Calculated properties

According to dielectric-dependent r²SCAN hybrid on r²SCAN geometries, Cl_i at the core of the undissociated screw dislocation in Ge (Fd-3m) (Burgers vector 1/2⟨110⟩, line along ⟨110⟩, core structure: glide set, reconstructed with a double period, one defect per 16.1 Å of line) (remark: the same calculation in r2SCAN missed its lab check in Si; the clean core has a lower form, which was corrected for; an electronic state is unsure) has a defect–dislocation binding energy for q = +1, positive for attraction of 2.54 eV.
According to RPBE, Fe_3 supported on the 0.5 ML (2×1) phase of O chemisorbed in the threefold hollows of W(110) (lowest energy found, reactions with the surface allowed) (remark: the same calculation in r2SCAN+rVV10 missed its lab check; it reacts with the surface, and a lower structure may well be missing) has an E_b = [n E_adatom/slab − E_cluster/slab − (n − 1) E_slab]/n of 0.58 eV, an E_form per atom (vs. bulk metal) of 0.73 eV and an E_b/n relative to isolated gas-phase atoms (positive = bound) of 3.54 eV.
At the DFT (r2SCAN) level, Ru on an interfacial Si site (coincidence interface, Si-terminated CoSi2(111) / Ti(0001)) (areal solute density 1/0.86 nm⁻², commensurate 7:12 surface cells, θ = 10.9°, ε(Ti) = -2.2%, -2.2%) (remark: this method missed its lab check; an idealized interface, with no sites tried inside the Ti; the partner has distorted; a lower, rearranged form isn't counted; the host has moments that may be an artifact; the interface was relaxed in a higher electronic state; the conductor would break within itself first) shows a Δ(2γ_int) per solute atom in the Rice-Wang model, solute on the CoSi2 fracture surface (negative = embrittling) of -0.71 eV and a change in Griffith work of interfacial separation due to the solute, per unit area, solute on the CoSi2 free surface after cleavage of -0.13 J/m^2.
At the r²SCAN on r²SCAN+rVV10 geometries level, antimony-doped 2H-WSe2 (P63/mmc) at a doping level of 3.2×10²⁰ atoms/cm³ (1% Se-site substitution) (periodically doped bulk layered solid, neutral dopants, cell held at the pristine r2SCAN+rVV10 size and shape, no spin-orbit interaction) (remark: the same calculation in HSE06 missed its lab check) shows a m*_opt along c (rigid-band model of the undoped host at the same hole density) of 0.962 mₑ and a conductivity effective mass perpendicular to c for the undoped host with rigid bands at the same hole concentration of 0.810 mₑ.
According to HSE06 on r²SCAN geometries, an O atom (bonded to 1 Ga and 2 Zn; 3.64 Å from the defect) at an O vacancy (charge +2; the missing O was bonded to 3 Ga; nearest metals Ga at 1.8 Å, Ga at 2.2 Å, Ga at 2.5 Å, Zn at 2.9 Å and Zn at 3.8 Å) in amorphous ternary oxide containing gallium and zinc in a mole ratio of 1 to 1 (remark: such values missed their lab check; a learned potential made the glass; includes a lasting rearrangement of the glass) has a nuclear quadrupole coupling constant C_Q of ¹⁷O of 5.76 MHz.
According to PBEsol (partly with r²SCAN force constants) + T-matrix, fluorine in an interstitial position in baddeleyite-type HfO2 (charge state -1) (remark: not checked against measurements; the defect's scattering is probably a little low; a charged defect's resonance can depend on the cell's size; the host's anharmonic force constants fit less well than usual) has a minimum resonant phonon-scattering frequency, sharp or broad, from the phase shifts δ(ω) of 4.7 THz.
At the ωB97M-V/SMD//B3LYP-D4 level, the aqueous cleavage of the P-O bond of PO(OH)2-OSi(OH)3 (a cluster model of phosphosilicate glass) by HF (3 further explicit waters, etchant at 1 mol/L, an alternative to the lowest path found, associative path) (remark: this method missed its lab check) shows a maximum Gibbs energy rise from the reactants or any minimum to a later transition state at 25 °C of 124.2 kJ/mol.
At the DFT (r2SCAN) level, a Zn atom (bonded to 4 O; 3.62 Å from the defect) at an O vacancy (charge 0; the missing O was bonded to 1 In and 2 Zn; nearest metals Zn at 1.7 Å, In at 1.8 Å, Zn at 2.3 Å, Zn at 3.4 Å and Zn at 3.5 Å) in amorphous In-Zn oxide (In:Zn = 1:1) (remark: such values missed their lab check; a learned potential made the glass; the structure isn't a minimum in HSE06) shows a C_Q (e²qQ/h) of ⁶⁷Zn of -26.7 MHz and an EFG asymmetry parameter η of 0.48.
At the DD-PBE0 on HSE06 geometries level, a substitutional germanium dopant next to a substitutional sulfur dopant in diamond (C) (charge -1, spin 1/2, about Cs symmetry, nucleus: C with 4 C at 1.53 to 1.55 Å, 2.36 Å from the atom with the most spin, mean of 2 alike) shows an isotropic ¹³C hyperfine coupling constant of 25.5 MHz, an anisotropic ¹³C HFC A_aniso (A∥ = A_iso + 2A_aniso) of 1.18 MHz and a ∫(ρ↑ − ρ↓) dV over the atom's Voronoi cell of 0.018 electrons.
At the binary-encounter-Bethe (BEB) theory on G0W0 levels//ωB97X-D3(BJ) level, gaseous Ni(CNMe) (name: (methyl isocyanide)nickel) (remark: not checked against measurements) shows a total electron-impact ionization cross section at 50 eV of 12.4 Å², a total electron-impact ionization cross section at 70 eV of 13.4 Å², a total electron-impact ionization cross section at 100 eV of 13.5 Å², a total electron-impact ionization cross section at 200 eV of 11.8 Å², a total electron-impact ionization cross section at 500 eV of 7.75 Å² and a total electron-impact ionization cross section at 1000 eV of 4.97 Å².
At the harmonic transition-state theory on optB88-vdW//rev-vdW-DF2 level, the reaction Ti(C6H6)2* → Ti(C6H6)* + C6H6* on Si-terminated C49-TiSi2(021) (axes a < c < b) (remark: the same calculation in rev-vdW-DF2 missed its lab check on barriers; the path may rise further; only an estimate, as no saddle converged) shows a log10(k_1/s⁻¹), forward step, T = 200 °C of 10.3, a log10(k_1/s⁻¹), forward step, T = 300 °C of 10.7, a log10(k_1/s⁻¹), forward step, T = 400 °C of 11.0, a log10 of the site-normalized backward rate constant in s⁻¹ at unit coverages, 300 °C of -8.0 and a log10 of the reaction probability per gas-surface collision at 300 °C of 0.0.
At the ωB97M-V with measured sublimation enthalpies level, the reaction Co(EtCp)2(g) + 14 NH3(g) → Co(s) + 14 HCN(g) + 23 H2(g) (remark: this method missed its lab check) shows a ΔH_298K for the reaction of 25.46 eV.